Calculated properties

The Ru_i defect in corundum (alumina) (total magnetization (μB): 1 for q = -1, 0 for q = -2) was studied in HSE06 (remark: one charge is never the lowest (negative U)), where its total mass-weighted distortion ΔQ (-1/-2) equals 3.87 amu^½ Å and its maximum displacement of any atom between the q = -1 and q = -2 geometries equals 0.33 angstrom.
the loss of one H atom from adsorbed CH3CH2I to the Ni(111) surface, leaving CH2CH2I* and H* was studied in RPBE//rev-vdW-DF2 (remark: not checked against measurements), where its ΔE of reaction with adsorbates at infinite separation equals 0.81 eV.
Cu substituting for Si at the (114)[1-10] symmetric tilt grain boundary in C11b WSi2 (one solute atom per 0.82 nm²) was studied in PBEsol (remark: not checked against measurements), where its Rice-Wang change in cleavage work per impurity atom (negative when embrittling), impurity at its minimum-energy site on either cleaved surface equals 0.77 eV.
Within r²SCAN, Co impurity in copper dialuminide [I4/mcm, No. 140] (element-rich limits at μi = μi(pure element) or where a vacancy formation energy reaches zero, other compounds neglected) (remark: this method missed its lab check; this route is in doubt) is found to have an equilibrium activation energy for diffusion by the Al vacancy mechanism, relative to its most stable site (Cu-rich limit) of 2.86 eV and an equilibrium activation energy for diffusion by the Al vacancy mechanism, relative to its most stable site (Al-rich limit) of 3.82 eV.